First-principles data

AsCdP [I212121], temperature: 300 by Boltzmann equation in r2SCAN → orientation-averaged phonon thermal conductivity at 300 K from r²SCAN Boltzmann transport calculations 4.24 W/(m K), r2SCAN BTE phonon thermal conductivity κph in the direction of poorest heat conduction at 300 K 3.29 W/(m K), ratio of largest to smallest principal lattice thermal conductivity at 300 K from the phonon Boltzmann equation at the r²SCAN level 1.70, mean relative spectral width of the phonon modes at 300 K from Boltzmann transport theory at the r²SCAN level 1.56 %, coherence fraction κC/(κP + κC) at 300 K from r2SCAN BTE calculations 1.82 %
AlO4V [Cmcm], temperature: 300 by Boltzmann equation in r2SCAN → orientation-averaged phonon thermal conductivity at 300 K from r²SCAN Boltzmann transport calculations 22.34 W/(m K), κ_lat along the lowest-conductivity axis (T = 300 K, r²SCAN) 19.8 W/(m K), ratio of largest to smallest principal lattice thermal conductivity at 300 K from the phonon Boltzmann equation at the r²SCAN level 1.29, mean relative spectral width of the phonon modes at 300 K from Boltzmann transport theory at the r²SCAN level 0.94 %, coherence fraction κC/(κP + κC) at 300 K from r2SCAN BTE calculations 1.64 %